First-principles data

Within DFT (PBEsol), monoclinic Fe₂Pd₆CuAg in Cm (remark: doubtful: the cell and its end members may not have kept one structure) is found to have an alloy formation enthalpy from the C2/m parent compounds FePd₃Cu and FePd₃Ag of 14.95 meV atom⁻¹.

A (010)-oriented surface of orthorhombic TiCo₆Al₅ in Cmmm (18.1 Å thick layer) was studied in HSE12, where its work function equals 4.82 eV.

A Ni substitutional on Pt (Ni(Pt)) in tetragonal YPt₂Pd in P4/mmm (1/16 substitution) was studied in DFT (r2SCAN), where its lattice parameter a equals 4.055 Å, its c equals 4.155 Å, its doped-site bond distance d_avg, averaged over the 12 nearest neighbours equals 2.861 Å and its atomic volume change ΔΩ/Ω0 equals -0.633 %.

Within mBEEF, an isolated sheet of orthorhombic Bi₂Sb₂S₃Se₃ in Pmc2₁ (2 ML) (remark: doubtful) is found to have an ionization potential (IP) of 5.83 eV.

Within PET-OMat-S (machine-learned potential), an Al substitutional on Fe (Al(Fe)) in tetragonal Fe₂NiB₂ in P4/mbm (1/16 substitution) is found to have a ΔE_sub of 0.15 eV.

Within hybrid DFT (HSE06), monoclinic Cd₄MgS₃Se₂ in Cm is found to have a volume of 26.3 Å³ per atom.

A (100) surface slab of WIr₃ (~9 Å thick ({0001} of the parent hexagonal lattice), outermost Ir replaced by Ni) was studied in DFT (r2SCAN), where its theoretical electronic band gap equals 0.00 eV.

monoclinic Pt₂CoNiAl₆ in Pm was studied in LAK, where its density of states N(E) averaged over approximately EF ± 0.4 eV equals 0.335 states/eV per atom.

Within WC, trigonal Zr₇TaAu₂C₄As₂ in P3m1 (dopant pair: middle) (remark: doubtful: it includes the strain energy of another functional's geometry) is found to have an E_int of the pair (< 0 for attraction) of 0.031 eV.

Within r2SCAN-L, Sc3N2 in P-3m1 is found to have a density of states N(E) averaged over approximately EF ± 0.4 eV of 0.381 states/eV per atom.

hexagonal Sc₄GeN₃ in P6₃/mmc was studied in GAM (remark: doubtful: it includes the strain energy of another functional's geometry), where its formation energy from the elements equals -1.09 eV per atom.

A neutral Te vacancy (V(Te)) (site 2 of 10) in monoclinic Ta₄WTe₁₀ in Cm (45-atom simulation cell) was studied in r2SCAN+rVV10, where its average nearest-neighbor outward relaxation at the defect site equals 0.547 Å and its maximum host-atom displacement equals 1.736 Å.

Within DFT (r2SCAN), Sc8TaSbS4 in Amm2 is found to have a formation energy from the elements of -1.32 eV per atom.

Ga substituting for V (next to 6 Se) in Hf3V2Se9Te in P3m1 (1 in 6) was studied in r2SCAN+D3(BJ), where its density of states N(E) averaged over approximately EF ± 0.4 eV equals 0.256 states/eV per atom, its spin polarisation in the vicinity of the Fermi level equals 65.49 %, its total spin moment ms of the cell equals 4.492 μB and its largest local spin magnetic moment μ_spin equals 1.513 μB.

Within hybrid DFT (HSE06), a Cl substitutional on Te (Cl(Te)) in rock-salt tin monotelluride (1/16 substitution) (remark: doubtful: it includes the strain energy of another functional's geometry) is found to have a ΔE_sub of 0.16 eV.

orthorhombic La₂Zn₆SiGe in Amm2 was studied in hybrid DFT (HSE06), where its bulk modulus B0 equals 78 GPa.